Calculated properties

[r2SCAN+rVV10] GeSb2Te4 (R3m), neutral Ge interstitial, 28-atom cell, from the pure elements (remark: doubtful: it includes the strain energy of another functional's geometry): defect formation energy = 1.87 eV
[WC] SnCdMgSiO₆ (R3, #146), neutral Mg vacancy (V_Mg), 70-atom cell, chemical potentials of the pure elements (remark: doubtful: it includes the strain energy of another functional's geometry): defect formation energy = 8.51 eV
[LDA] alpha-LiH2N (I-4), neutral Li vacancy (14-fold site), 32-atom cell, from the pure elements (remark: doubtful: it includes the strain energy of another functional's geometry): defect formation energy = 3.65 eV
[r²SCAN] BiCoZr (F4̄3m, #216), neutral Bi vacancy (V_Bi), 24-atom cell, chemical potentials of the pure elements: defect formation energy = 5.03 eV
[vdW-DF-C09] Zr₃Ge₃N₈ (C2, #5), neutral interstitial Cu atom (Cuᵢ), 28-atom cell, chemical potentials of the pure elements (remark: doubtful: it includes the strain energy of another functional's geometry): defect formation energy = 1.94 eV
[optB88-vdW] Ga₅InN₆ (R3, #146), neutral Ga vacancy (V_Ga) (site 2 of 3), 24-atom cell, chemical potentials of the pure elements (remark: doubtful: it includes the strain energy of another functional's geometry): defect formation energy = 7.22 eV
[GGA-PBEsol] ZnCa₂N₂ (I4/mmm, #139), neutral N vacancy (V_N), 25-atom cell, chemical potentials of the pure elements: defect formation energy = 1.70 eV
[PET-OMat-S (machine-learned potential)] Sn₂ReMoS₈ (Pmm2, #25), neutral rhenium-on-tin antisite (site 1 of 2), 24-atom supercell, elemental reference states (remark: doubtful: it includes the strain energy of another functional's geometry): defect formation energy = -0.68 eV
[SevenNet-l3i5 (machine-learned potential)] MgBeO₂ (P3m1, #156), neutral Be on the Mg site (Be_Mg), 36-atom cell, chemical potentials of the pure elements: defect formation energy = -0.52 eV
[r²SCAN] Cd4ZnTe5 (Cm), neutral Te vacancy (site 1 of 5), 30-atom cell, from the pure elements: defect formation energy = 2.85 eV
[revPBE] cobalt (Co) (Fm3̄m, #225), neutral monovacancy (V_Co), 27-atom cell, chemical potentials of the pure elements (remark: doubtful: it includes the strain energy of another functional's geometry): defect formation energy = 1.79 eV [experiment: Co (fcc, Fm-3m): vacancy formation energy = 1.25 eV (polycrystal, 833 to 1333 K, inferred from quenched-in internal friction, attribution to single vacancies uncertain, quenching)]
[PET-OMat-S (machine-learned potential)] hafnium germanate (HfGeO₄) (C2/c, #15), neutral Ge on the Hf site (Ge_Hf), 24-atom cell, chemical potentials of the pure elements: defect formation energy = 8.08 eV
[BLYP] PbSi2C3 (P63mc), neutral C vacancy (next to 4 Si), 36-atom cell, from the pure elements (remark: doubtful: it includes the strain energy of another functional's geometry): defect formation energy = 3.62 eV
[PET-OMAD-S (machine-learned potential)] Nb2W3 (I4/mmm), neutral W vacancy (next to 8 W), 25-atom cell, W-rich: defect formation energy = 4.13 eV
[LDA] GaBN2 (P3m1), neutral B vacancy, 36-atom cell, from the pure elements (remark: doubtful: it includes the strain energy of another functional's geometry): defect formation energy = 6.28 eV
[PET-OMat-S (machine-learned potential)] Tl₈SeS₄Te₃ (Cmm2, #35), neutral Se on the S site (Se_S) (site 1 of 3), 32-atom cell, chemical potentials of the pure elements: defect formation energy = -0.13 eV
[GGA-PBEsol] In2PAs (P-4m2), neutral In vacancy, 32-atom cell, from the pure elements (remark: doubtful): defect formation energy = 3.24 eV
[LDA] NbWAl6 (Cmmm), neutral Al-on-Nb antisite, 32-atom cell, from the pure elements (remark: doubtful: it includes the strain energy of another functional's geometry): defect formation energy = 2.44 eV
[GGA-PBEsol] AlGa₂InO₆ (R3, #146), neutral Al vacancy (V_Al), 40-atom cell, chemical potentials of the pure elements: defect formation energy = 12.74 eV
[GGA-PBEsol] delta-MoN (P63mc), neutral Mo vacancy (site 1 of 2), 32-atom cell, Mo-rich: defect formation energy = 1.39 eV
[LDA] MoTaC₂ (P6̄m2, #187), neutral interstitial H atom (Hᵢ), 36-atom cell, chemical potentials of the pure elements (remark: doubtful: it includes the strain energy of another functional's geometry): defect formation energy = -0.55 eV
[GGA-PBEsol] Cd₃SeTe₂ (C2, #5), neutral Te on the Cd site (Te_Cd) (next to 2 Se and 2 Te), 24-atom cell, chemical potentials of the pure elements: defect formation energy = 1.72 eV
[SevenNet-0 (machine-learned potential)] Be₂KBO₃F₂ (R32, #155), neutral F vacancy (V_F), 36-atom cell, chemical potentials of the pure elements: defect formation energy = 4.94 eV
[r2SCAN+D3(BJ)] ordered Sn₀.₂₅Si₀.₇₅C (P4̄3m, #215), neutral Sn vacancy (V_Sn), 64-atom cell, chemical potentials of the pure elements: defect formation energy = 5.28 eV
[r²SCAN] Ni₃PdSi₄ (P2₁/m, #11), neutral Ni vacancy (V_Ni) (site 1 of 3), 32-atom cell, chemical potentials of the pure elements (remark: doubtful: it includes the strain energy of another functional's geometry): defect formation energy = 2.02 eV
[PET-OMat-S (machine-learned potential)] MoWSTe₃ (P3m1, #156), neutral S vacancy (V_S), 24-atom cell, chemical potentials of the pure elements (remark: doubtful: it includes the strain energy of another functional's geometry): defect formation energy = 3.14 eV
[r2SCAN+rVV10] trigonal Te (P3221), neutral O interstitial, under +1% of biaxial strain in the (0001) plane, 27-atom cell, from the pure elements (remark: doubtful: it includes the strain energy of another functional's geometry): defect formation energy = -0.46 eV
[GGA-PBEsol] ordered Zr₀.₂₅Ti₀.₇₅Si₂ (Cm, #8), neutral Si on the Ti site (Si_Ti) (site 1 of 2), 24-atom cell, chemical potentials of the pure elements: defect formation energy = 4.32 eV
[SevenNet-l3i5+D3(BJ) (machine-learned potential)] HfSnSi2O8 (I-4m2), neutral Sn vacancy, 48-atom cell, from the pure elements: defect formation energy = 11.71 eV
[r²SCAN] Al₄ThC₄ (I4/m, #87), neutral Al vacancy (V_Al), 27-atom cell, chemical potentials of the pure elements: defect formation energy = 6.25 eV
[PET-OMat-S+D3(BJ) (machine-learned potential)] FeSr₂H₆ (Fm3̄m, #225), neutral Fe vacancy (V_Fe), 36-atom cell, chemical potentials of the pure elements: defect formation energy = 3.72 eV
[LAK] Sc2GaAlO6 (R3), neutral O vacancy (site 2 of 2), 40-atom cell, from the pure elements (remark: doubtful: it includes the strain energy of another functional's geometry): defect formation energy = 6.05 eV